DFT results

Task: estimate the DFT-r2SCAN result for In at the [$\bar{1}$11] Σ13 (431) symmetric tilt grain boundary in bcc Mo (Mo substitutional site, 3.5 Å off the boundary plane, 1 solute/1.01 nm²) (remark: this method missed its lab check).
Answer: segregation energy from a substitutional site in bulk Mo (negative if bound) 0.03 eV